[r2SCAN meta-GGA] Mo-for-Ru substitution at the CSL interface of RuAl(110) and WC-type TaN(0001) (Ta-terminated), one solute atom per 1.51 nm², matched at 6:10 surface cells, rotated by 24.7°, TaN strained by 1.6% and -0.5% (remark: this method missed its lab check; an idealized interface, with no sites tried inside the TaN; its electronic state is unsure; the host has moments that may be an artifact; the conductor would break within itself first): change in ideal work of separation per segregant atom, Rice-Wang thermodynamic model, segregant on the TaN fracture surface (negative if embrittling) = 0.34 eV, change in work of separation per unit area, solute on the TaN fracture surface = 0.04 J/m²